Simulation summary

W2MoReSe8 (tungsten molybdenum rhenium selenide) (space group No. 44), +3% biaxial strain in the (010) plane by r²SCAN+D3(BJ) → N(E) within ~0.4 eV of EF 0.257 states/eV per atom, strain energy Es 18.48 meV atom⁻¹, mean in-plane stress σ∥ (positive = tensile) 4.799 GPa
Cr4AgZnO8 (chromium silver zinc oxide) (space group No. 216) by HSE06 hybrid DFT → N(E) within ~0.4 eV of EF 0.236 states/eV per atom, spin polarisation in the vicinity of the Fermi level 99.69 %
Ni3P (space group I-4), -1.2% uniaxial strain along [001] by DFT (PBEsol) → N(E) within ~0.4 eV of EF 0.650 states/eV per atom, strain energy Es 0.885 meV atom⁻¹, uniaxial tensile stress (negative in compression) -2.097 GPa
Al4Ga2N3As3 (space group No. 156), +1.6% uniaxial strain along [1-100] by r²SCAN+D3(BJ) → N(E) within ~0.4 eV of EF 0.073 states/eV per atom